Computed values

Ge (Fd-3m) with Tl on 1.56% of the Ge sites (6.8×10²⁰ cm⁻³), periodic array of neutral dopants, at the undoped r2SCAN lattice, site symmetry -43m; DFT-r2SCAN (remark: not checked against measurements); mean bond distance between the thallium atom and its first neighbours 2.582 Å; off-centre displacement of thallium 0.00 Å; average nearest-neighbor distance of the replaced atom in the undoped crystal 2.458 Å